At the r²SCAN level, tetragonal CaPd$_2$Si$_2$(001) (I4/mmm, #139) (outermost layer a half layer of Ca, subsurface Si) shows a specific surface energy of 1.4 J m-2.

At the r²SCAN level, monoclinic BaSF(111) (C2/m, #12) (outermost layer SF, subsurface 2 Ba) shows a specific surface energy of 0.4 J m-2.

At the r²SCAN level, orthorhombic K$_2$PO$_3$F(100) (Pnma, #62) (outermost layer K, subsurface F) shows a specific surface energy of 0.4 J m-2.

According to r²SCAN, the (101) surface of YbPd2Ge2 (I4/mmm) (ending in half a plane of Yb over Pd) has a specific surface energy of 1.2 J m-2.

At the r2SCAN+U level, monoclinic Sr$_3$Fe$_2$WO$_9$(100) (C2/m, #12) (outermost layer O, subsurface O) shows a specific surface energy of 1.1 J m-2.

At the r²SCAN level, the (102) surface of Cu3AsSe4 (I-42m) (ending in Cu3AsSe4 over Cu3AsSe4) shows a specific surface energy of 0.3 J m-2.

At the r²SCAN level, rhombohedral Ca$_3$Pt$_7$Al$_2$(0001) (R-3m, #166) (outermost layer a half layer of Pt, subsurface Ca) shows a specific surface energy of 1.3 J m-2.

At the r²SCAN level, orthorhombic Nb$_2$Pd$_3$S$_8$(110) (Pbam, #55) (outermost layer Pd, subsurface S, S and Nb) shows a specific surface energy of 0.2 J m-2.

At the r2SCAN+U level, cubic CoF$_2$(331) (Fm-3m, #225) (outermost layer a half layer of F, subsurface a half layer of Co, a half layer of F and F) shows a specific surface energy of 0.7 J m-2.

At the r²SCAN level, the (001) surface of TaIr (Pmma) (ending in Ir over 2 Ta) shows a specific surface energy of 2.6 J m-2.

At the r²SCAN level, the (001) surface of Zr3P (P42/n) (ending in P (out of ZrP) over Zr (out of ZrP), Zr, Zr, Zr, Zr and ZrP) shows a specific surface energy of 1.9 J m-2.

At the r²SCAN level, monoclinic V$_7$Al$_{45}$(100) (C2/m, #12) (outermost layer a half layer of V, subsurface Al) shows a specific surface energy of 1.5 J m-2.

According to r²SCAN, the (31-1) surface of Sr2MgReO6 (C2/m) (ending in O over O) has a specific surface energy of 1.1 J m-2.

At the r2SCAN+rVV10 level, the (110) surface of Sn5S6 (C2/m) (ending in S over Sn and S) shows a specific surface energy of 0.2 J m-2.

According to r²SCAN, rhombohedral BaPtF$_6$(01-12) (R-3m, #166) (outermost layer F, subsurface 2 F) has a specific surface energy of 0.5 J m-2.

At the r²SCAN level, tetragonal ZrNi$_2$Si$_2$(103) (I4/mmm, #139) (outermost layer Ni, subsurface Si) shows a specific surface energy of 1.8 J m-2.

According to r²SCAN, the (10-10) surface of BaYPd2As2 (P-3m1) (ending in PdAs over BaY) has a specific surface energy of 1.1 J m-2.

According to r²SCAN, the (111) surface of ScPd (Pm-3m) (ending in half a plane of Pd over Sc) has a specific surface energy of 1.5 J m-2.

According to r²SCAN, the (100) surface of YZr2F11 (Ibam) (ending in F (out of ZrF) over 2 F, Zr (out of ZrF) and 2 F) has a specific surface energy of 0.6 J m-2.

At the r²SCAN level, orthorhombic BaMnO$_2$Se(131) (Cmcm, #63) (outermost layer MnO, subsurface O) shows a specific surface energy of 0.4 J m-2.

According to r²SCAN, tetragonal Sr$_3$Ti$_2$O$_5$F$_4$(101) (I4/mmm, #139) (outermost layer a half layer of Sr, subsurface O) has a specific surface energy of 0.9 J m-2.

According to r2SCAN+U, rhombohedral Ba$_2$CoB$_6$O$_{12}$(01-12) (R-3, #148) (outermost layer O (out of BO), subsurface Ba, B (out of BO) and O) has a specific surface energy of 0.6 J m-2.

At the r²SCAN level, the (110) DyCu4Ag surface (F-43m, #216) (terminated by a half layer of Cu, with DyCu2Ag beneath) shows a specific surface energy of 1.6 J m-2.

At the r²SCAN level, tetragonal ErBi$_2$O$_4$Cl(102) (P4/mmm, #123) (outermost layer O, subsurface O and Bi) shows a specific surface energy of 0.6 J m-2.

At the r²SCAN level, monoclinic Hf$_2$NiP(10-1) (P2$_1$/m, #11) (outermost layer NiP, subsurface 2 Hf) shows a specific surface energy of 1.9 J m-2.

According to r²SCAN, monoclinic Tb$_2$Mo$_3$Si$_4$(100) (P2$_1$/c, #14) (outermost layer Si, subsurface Tb) has a specific surface energy of 1.6 J m-2.

At the r2SCAN+rVV10 level, monoclinic Sb$_2$S$_3$(011) (P2$_1$/m, #11) (outermost layer 2 Sb, subsurface S) shows a specific surface energy of 0.3 J m-2.

According to r²SCAN, the (001) surface of ZrGa (I41/amd) (ending in Zr over Ga) has a specific surface energy of 1.5 J m-2.

At the r2SCAN+rVV10 level, tetragonal BaTe$_2$(110) (I4/mcm, #140) (outermost layer a half layer of Te, subsurface Te) shows a specific surface energy of 0.6 J m-2.

According to r²SCAN, orthorhombic Y$_4$GaCBi(010) (Cmcm, #63) (outermost layer Y, subsurface Y and Bi) has a specific surface energy of 0.6 J m-2.

At the r²SCAN level, cubic NaBa$_2$ReO$_6$(111) (Fm-3m, #225) (outermost layer a half layer of Na, subsurface Ba) shows a specific surface energy of 0.7 J m-2.

According to r²SCAN, orthorhombic Sc$_2$SbSe(001) (Pnma, #62) (outermost layer Sc, subsurface Sb) has a specific surface energy of 1.3 J m-2.